Formula & Symmetry & Case & Method & Remark & Ionization potential [eV] \\
\hline
rhombohedral MgSnSi$_2$O$_6$ & R3, No. 146 & 2D sheet, layer number N = 1 & rev-vdW-DF2 & doubtful & 5.0 \\
orthorhombic K$_2$S$_3$(100) slab & Cmc2$_1$, No. 36 & t$_{film}$ = 14.3 Å & PBEsol & - & 4.8 \\
α-LiN$_3$(010) slab & - & t$_{film}$ = 9.9 Å & HISS & - & 7.1 \\
MgZnSSe & R3m & (11-20) surface, 4.0 Å film & vdW-DF-cx & - & 6.3 \\